Simulation summary

crystal  case  method  remark  result
amorphous Al2O3 surface with an OH density of 7.2 nm⁻²  reaction [C2H3O2]* + Mo(MeCp)(CO)2(NO) → [C2H3O2]Mo(MeCp)(CO)(NO)* + CO (Mo(MeCp)(CO)2(NO) = dicarbonyl(methylcyclopentadienyl)(nitrosyl)molybdenum) at a full inhibitor layer of acetic acid (bound by AcOH + OH* → C2H3O2* + H2O; 5.4 per nm²), less one molecule per cell,, cell footprint 1.11 nm², gas pressure set to 10 Pa  transition-state theory on optB88-vdW//r²SCAN+rVV10  not checked against measurements; an unconfirmed saddle; one patch of a glass that a learned potential made; the reference layer relaxed to a lower form; the slab has a lower form; with estimated vibrations  Arrhenius activation energy of the surface reaction starting from the adsorbed state at 250 °C 1.86 eV; log10 of the surface reaction rate constant relative to the adsorbed state, k in s⁻¹, T = 250 °C -5.0; common logarithm of the rate coefficient for the reverse process (per second) at 250 °C 7.1; log10 of the probability of reaction per gas-surface collision at 250 °C -13.0
amorphous SiO2 with 4.1 OH per nm²  reaction O-H* + Ru(tmm)(CO)3 → O-Ru(CO)3(tmm·H)* (Ru(tmm)(CO)3 = tricarbonyl(trimethylenemethane)ruthenium) at a full inhibitor layer of (3-aminopropyl)triethoxysilane (bound by APTES + H* → SiC7H18NO2* + C2H6O; 1.4 per nm²), less one molecule per cell,, 1.45 nm² cell, gas at 10 Pa  transition-state theory on r²SCAN+rVV10  not checked against measurements; from a constrained structure, not a true saddle; one patch of a glass that a learned potential made; the slab has a lower form; with estimated vibrations  Arrhenius activation energy of the surface reaction starting from the adsorbed state at 250 °C 1.28 eV; log10(ν / s⁻¹) of the reaction out of the adsorbed state at 250 °C 11.9; log10 of the surface reaction rate constant relative to the adsorbed state, k in s⁻¹, T = 250 °C -0.4; common logarithm of the rate coefficient for the reverse process (per second) at 250 °C -0.4; log10 of the one-way (forward) rate per site in s⁻¹ at 250 °C, with no reverse reaction -7.3
bare W(110)  reaction Hf(NMe2)4 → C8H23HfN4* + H* (by C-H scission; Hf(NMe2)4 = tetrakis(dimethylamido)hafnium) at a full inhibitor layer of pyridine (bound by pyridine → C5H4N* + ½ H2; 4.7 per nm²), 1.48 nm² cell, gas at 10 Pa  transition-state theory on rev-vdW-DF2//r²SCAN+rVV10  not checked against measurements; the inhibitors move aside, over an unknown barrier; with estimated vibrations  Arrhenius activation energy of the surface reaction starting from the adsorbed state at 250 °C 2.14 eV; log10 of the surface reaction rate constant relative to the adsorbed state, k in s⁻¹, T = 250 °C -12.1; common logarithm of the rate coefficient for the reverse process (per second) at 250 °C 4.6; log10 of the probability of reaction per gas-surface collision at 250 °C -26.8
bare Ru(0001)  reaction Ta(NMe2)5 → C10H29N5Ta* + H* (by C-H scission; Ta(NMe2)5 = pentakis(dimethylamido)tantalum) at a full inhibitor layer of aniline (bound by aniline → C6H6N* + ½ H2; 1.9 per nm²), 1.57 nm² cell, gas at 10 Pa  transition-state theory on optB88-vdW//r²SCAN+rVV10  not checked against measurements; with estimated vibrations  Arrhenius activation energy of the surface reaction starting from the adsorbed state at 250 °C 0.61 eV; log10 of the surface reaction rate constant relative to the adsorbed state, k in s⁻¹, T = 250 °C 3.7; log10 of the probability of reaction per gas-surface collision at 250 °C -5.2
chlorinated monoclinic HfO2(-111) slab with a terminal Cl density of 2.3 nm⁻² and a bridging Cl density of 6.9 nm⁻²  reaction Cl* + SiMe3(NMe2) → NMe2* + SiMe3Cl (SiMe3(NMe2) = (dimethylamino)trimethylsilane), cell footprint 1.31 nm², gas pressure set to 10 Pa  transition-state theory on rev-vdW-DF2//r²SCAN+rVV10  this method missed its lab check on sticking probabilities; includes the strain of a crowded layer  Arrhenius activation energy of the surface reaction starting from the adsorbed state at 250 °C 2.80 eV; log10 of the surface reaction rate constant relative to the adsorbed state, k in s⁻¹, T = 250 °C -17.2; common logarithm of the rate coefficient for the reverse process (per second) at 250 °C -11.1; log10 of the probability of reaction per gas-surface collision at 250 °C -31.1
amorphous Si3N4 surface with 4.3 NH2 nm⁻² and 4.3 NH nm⁻²  reaction [C5H7O2]* + Mo(cht)(CO)3 → [C5H7O2]Mo(cht)(CO)2* + CO (Mo(cht)(CO)3 = tricarbonyl(cycloheptatriene)molybdenum) at a full inhibitor layer of acetylacetone (enol) (bound by Hacac + NH2* → C5H7O2* + NH3; 3.4 per nm²), cell footprint 1.16 nm², gas pressure set to 10 Pa  transition-state theory on optB88-vdW//r²SCAN+rVV10  not checked against measurements; an unconfirmed saddle; its edge-sharing tetrahedra may be unusually reactive; one patch of a glass that a learned potential made; the slab has a lower form; with estimated vibrations  Arrhenius activation energy of the surface reaction starting from the adsorbed state at 250 °C 1.35 eV; log10 of the surface reaction rate constant relative to the adsorbed state, k in s⁻¹, T = 250 °C 0.3; common logarithm of the rate coefficient for the reverse process (per second) at 250 °C 9.2; log10 of the probability of reaction per gas-surface collision at 250 °C -11.0
pristine TiN(100)  reaction WOCl4 → WOCl3* + Cl*, cell footprint 1.16 nm², gas pressure set to 10 Pa  transition-state theory on rev-vdW-DF2//r²SCAN+rVV10  this method missed its lab check on sticking probabilities  Arrhenius activation energy of the surface reaction starting from the adsorbed state at 250 °C 0.72 eV; log10 of the surface reaction rate constant relative to the adsorbed state, k in s⁻¹, T = 250 °C 5.8; common logarithm of the rate coefficient for the reverse process (per second) at 250 °C 5.6; log10 of the one-way (forward) rate per site in s⁻¹ at 250 °C, with no reverse reaction 4.1
clean (111) facet of Cu  reaction RuCp2 → C10H9Ru* + H* (by C-H scission; RuCp2 = bis(cyclopentadienyl)ruthenium) at a full inhibitor layer of butylphosphonic acid (bound by BuPO3H2 → PC4H10O3* + ½ H2; 5.4 per nm²), cell footprint 1.48 nm², gas pressure set to 10 Pa  transition-state theory on optB88-vdW//r²SCAN+rVV10  not checked against measurements; a surface atom is drawn up, over an unknown barrier; an inhibitor lifts off the surface, over an unknown barrier; from a constrained structure, not a true saddle; includes a rearrangement of the surface; the inhibitors move aside, over an unknown barrier; with estimated vibrations  Arrhenius activation energy of the surface reaction starting from the adsorbed state at 250 °C 3.53 eV; log10 of the surface reaction rate constant relative to the adsorbed state, k in s⁻¹, T = 250 °C -21.3; log10 of the probability of reaction per gas-surface collision at 250 °C -33.1